{"compound": "HfW2MoSi4", "space_group": "Pm", "method": "r2SCAN", "average distance from the Mo site to its 7 nearest neighbors [angstrom]": 2.621}
{"compound": "Au2CuSn", "space_group": "R3m", "system": "-1.5% biaxial strain in the (10-10) plane", "method": "vdW-DF-cx", "cell volume per atom [A^3/atom]": 19}